Within r²SCAN, PdNiGe [P4/nmm] (+1.5% uniaxial strain along [110], other dimensions held) is found to have a density of states N(E) averaged over approximately EF ± 0.2 eV of 0.167 states/eV per atom, a ΔE vs. the undeformed cell of 2.447 meV per atom and a σ (uniaxial, tension positive) of 3.747 GPa.